Simulation summary

With DFT-r2SCAN, we obtain for an In atom (bonded to 6 O at 2.09 to 2.44 Å) in amorphous In2O3 (defect-free, quenched sample 4) (remark: such values missed their lab check, which had only other elements; a learned potential made the glass) a ¹¹⁵In quadrupolar coupling constant C_Q of 235 MHz and an asymmetry parameter of the nuclear quadrupole interaction of 0.40.